Calculated properties

1. In$_{4}$AlAs$_{5}$ (space group I$\bar{4}$, tetragonal), point defect $\mathrm{Hg_{In}}$, 1 in 16: HSE06 (remark: doubtful: the k-mesh, or the interpolation on it, may be too coarse) computed largest E$_{g}$ near the Fermi energy 0.720 eV
2. Mg$_{2}$AgGaSe$_{4}$ (space group I$\bar{4}$2m, tetragonal), (100) surface, 8.9 Å film: HSE06 computed band gap 1.96 eV
3. Ti$_{2}$CrCN$_{2}$ (space group Immm, orthorhombic), neutral point defect $\mathrm{Cr_{Ti}}$, 30-atom cell: PBEsol (remark: doubtful) electronic DOS in a window of about ±0.4 eV centered on the Fermi energy 0.438 states/eV per atom, spin polarization P close to the Fermi level 12.89 %, total spin magnetic moment of the cell 9.049 μB, largest local magnetic moment (spin contribution) 1.844 μB
4. Ba$_{3}$Sc$_{2}$BiO$_{9}$ (space group P$\bar{3}$m1, trigonal), neutral point defect $\mathrm{Sc_{Ba}}$ (site 1 of 2), 30-atom cell, from the pure elements: PBEsol energy of formation -1.67 eV
5. CoGaGe (space group P4/nmm, tetragonal), (100) surface, 3.9 Å film: PBEsol average nearest-neighbour interatomic distance 2.367 Å, separation of the film's two opposite outermost atomic planes 2.409 Å, minimum distance between any two atoms 2.350 Å
6. Zr6FeSi2 (space group P31m), Zn substituting for Si, 1 in 6: PET-OMat-S (machine-learned potential) energy of substitution 1.66 eV
7. CsSnSbBr$_{6}$ (space group P312, trigonal), (11$\bar{2}$0) surface, 11.2 Å film: N12-SX computed band gap 3.10 eV
8. Hg$_{6}$Cd$_{2}$Se$_{3}$STe$_{4}$ (space group Pm, monoclinic): Stillinger-Weber (force field) isotropic aggregate V$_{S}$ 1.555 km/s, Debye temperature from elastic wave velocities 166.4 K
9. TiPd$_{7}$ (space group C2/m, monoclinic), point defect $\mathrm{Cd_{Pd}}$ (next to 12 Pd), 1 in 28: r2SCAN a 5.549 Å, cell length b 5.549 Å, length of lattice vector c 8.262 Å, avg. dopant–NN distance (12 neighbors) 2.819 Å, atomic volume change ΔΩ/Ω$_{0}$ 0.827 %
10. Ga$_{6}$NAs$_{4}$Sb (space group Cm, monoclinic), neutral point defect $\mathrm{Va_{Ga}}$ (site 3 of 6), 36-atom cell, from the pure elements: HSE06 (remark: doubtful: it includes the strain energy of another functional's geometry) energy of formation 1.87 eV
11. MgCdHf$_{2}$Bi$_{2}$ (space group Cmcm, orthorhombic): PBEsol electronic DOS in a window of about ±0.4 eV centered on the Fermi energy 0.466 states/eV per atom, E$_{mix}$ (ref. MgHfBi and CdHfBi, both I4/mmm) 3.813 meV atom⁻¹
12. W$_{2}$Mo$_{3}$S$_{6}$Se$_{4}$ (space group Cm, monoclinic), free-standing 2D crystal, 1 layer: rVV10 cleavage energy E$_{cl}$ 0.46 J m-2